First-principles data

At the optB86b-vdW level, a 4-layer stack of BN in Ab Bc Cb Bc stacking (sites lettered from the bottom, anions in capitals) (remark: not checked against measurements) shows a lattice constant (fixed at the lone layer's) of 2.510 Å, an interlayer binding energy (per interface) of 25.21 meV/Å², an electrostatic potential step (vacuum above minus below) of 143.8 mV and an out-of-plane 2D polarization (positive upward) of 1.273 pC/m.

At the HSE06 on r²SCAN geometries level, an In atom (bonded to 6 O; 3.56 Å from the defect) at interstitial H (charge -1; as H on metal; nearest metals In at 1.8 Å, In at 2.2 Å, In at 2.5 Å, In at 3.0 Å and In at 3.2 Å) in amorphous In-Ga-O with In:Ga = 2:1 (remark: such values missed their lab check, which had only other elements; a learned potential made the glass; usually not the lowest form at this charge; includes a lasting rearrangement of the glass) shows a quadrupole coupling C_Q of ¹¹⁵In of -418 MHz.

According to ωB97M-V//ωB97X-D3(BJ), the gas-phase dissociation of the weakly bound complex GaH(OH2)⁻ into Ga(OH2) and H⁻ (remark: not checked against measurements) has a dissociation energy at 0 K of 2.32 eV.

At the transition-state theory on r²SCAN-D4//PBE0-D3(BJ) level, the gas-phase reaction HfCl3(OiPr) → HfCl3(OH) + propene (remark: not checked against measurements) shows a log10 of the high-pressure rate constant in s⁻¹ (200 °C) of -10.6, a log10 of the high-pressure rate constant in s⁻¹ (300 °C) of -6.4 and a log10 of the high-pressure rate constant in s⁻¹ (400 °C) of -3.4.

According to RPBE on rescaled r²SCAN geometries, a free-standing 0.16 nm thick (100) film of Mo (Im-3m) (1 atomic layer, 300 K, current along [011]) (remark: not checked against measurements; the relaxation wasn't fully converged) has a ballistic conductance per width of 3.58 G₀/nm, a ballistic conductance per cross-sectional area of 1.75 ×10¹⁵ S/m², a ratio to the bulk's ballistic conductance per area of 1.50, a ratio to the bulk's conductivity (at the same constant relaxation time) of 0.777 and a share of the ballistic conductance in the majority spin channel of 72 %.

According to PBE0-D3(BJ) on r²SCAN+rVV10 geometries, the reaction B-O + HF → B-F + H-O of one molecule with one B-O bond in borosilicate glass with an atomic ratio B:Si = 4:15 (modeled as Si30B8O72) (B–O scission at a site chosen as representative, 1.36 Å bond, target B bound to 3 O, leaving-group O shared by 1 B and 1 Si with a bridging angle of 125°) (remark: the same calculation in r2SCAN+rVV10 missed its lab check on reaction energies; the glass is a bond-switching model; the attacked bond doesn't fully break) has a reaction energy (from the free gas and the empty glass, negative if favourable) of -0.38 eV.

According to DFT (r2SCAN), a Ga atom (bonded to 4 O; 3.91 Å from the defect) at an O vacancy holding one H (charge -1; as H on metal; the missing O was bonded to 3 In and 1 Ga; nearest metals Ga at 1.5 Å, Zn at 1.9 Å, Ga at 2.2 Å, Zn at 3.2 Å and Ga at 3.3 Å) in non-crystalline InGaZnO4 (remark: such values missed their lab check; a learned potential made the glass; metals trap two of the electrons, and in HSE06 such forms are almost never as stable as charge +1) has a quadrupole coupling C_Q of ⁷¹Ga of 21.3 MHz and a field-gradient asymmetry η of 0.76.

According to ωB97M-V//ωB97X-D3(BJ), gas-phase elimination of an atomic fluorine anion from MgF(OH)⁻ to leave Mg(OH) (remark: not checked against measurements) has a dissociation energy at 0 K of 3.12 eV.

At the rev-vdW-DF2//r²SCAN+rVV10 level, the reaction butanal → C4H7O* + H* (by C-H scission) on bare C54-TiSi2(001) (1.57 nm² cell) (remark: r2SCAN+rVV10 missed its lab check on barriers; other bonds change too; the adsorbed molecule has a nearly broken bond; the slab has a lower form) shows an activation barrier (from the adsorbed state) of 0.71 eV.

At the HSE06 on r²SCAN+rVV10 geometries level, rutile TiO2 ((110) film at +1% biaxial strain, space group Imma) (remark: not checked against measurements; its symmetry isn't settled) shows a calculated band gap of 3.42 eV.

According to r²SCAN on HSE06 geometries, a nitrogen-on-oxygen antisite defect next to the hydrogen interstitial in Si2N2O (Cmc2_1, no. 36) (charge -1, spin 1/2, about Cs symmetry, nucleus: O with 2 Si at 1.62 to 1.63 Å, 3.81 Å from the atom with the most spin, mean of 2 alike) (remark: this charge is never the stable one) has a quadrupole coupling eQVzz/h of ¹⁷O of -5.17 MHz and a net spin on the atom (in its Voronoi cell) of 0.004 electrons.

At the optB88-vdW//r²SCAN+rVV10 level, the reaction Ta(NMe2)5 → Ta(NMe2)4* + NMe2* (Ta(NMe2)5 = pentakis(dimethylamido)tantalum) at a full inhibitor layer of acetylacetone (enol) (bound by Hacac → C5H7O2* + ½ H2; 2.5 per nm²), less one molecule per cell, on bare (0001) face of ruthenium (lateral cell area: 1.57 nm²) (remark: not checked against measurements; a product has no bond to the surface, and might desorb) shows a reaction energy (from the separated reactants to the adsorbed products) of -0.13 eV.

According to ωB97M-V//PBE0-D3(BJ), the gas-phase reaction [CuF]2 → 2 CuF (remark: not checked against measurements; unsure, as CCSD(T) disagrees) has a dissociation enthalpy at 298 K of 167.5 kJ/mol, a Gibbs energy of reaction at 298 K and 1 bar of 130 kJ/mol, a Gibbs energy of reaction at 500 K and 1 bar of 104 kJ/mol and a Gibbs energy of reaction at 700 K and 1 bar of 79 kJ/mol.

According to rev-vdW-DF2, the reaction OH* → H* + O* on Mo/Si-terminated tetragonal MoSi2(110) (remark: not checked against measurements) has a reaction energy (each species adsorbed separately) of -0.38 eV.

At the CCSD(T)//PBE0-D3(BJ) level, the gas-phase reaction SeH(NHMe) → Se + MeNH2 (remark: not checked against measurements; the products need a change of spin) shows an activation enthalpy at 298 K (one step) of 143.8 kJ/mol.

According to ωB97M-V//ωB97X-D3(BJ), the gas-phase reaction MoH2Cp2 + HOSiH2OSiH2OH → MoH(OSiH2OSiH2OH)Cp2 + H2 (second reactant: a molecular model of a pair of neighbouring silanols; surface modeled: silica) (remark: not checked against measurements) has a reaction enthalpy at 298 K of -16.0 kJ/mol, a Gibbs energy of reaction at 100 °C and 1 bar of 13.5 kJ/mol, a Gibbs energy of reaction at 200 °C and 1 bar of 22.0 kJ/mol, a Gibbs energy of reaction at 300 °C and 1 bar of 30.3 kJ/mol and a Gibbs energy of reaction at 400 °C and 1 bar of 38.6 kJ/mol.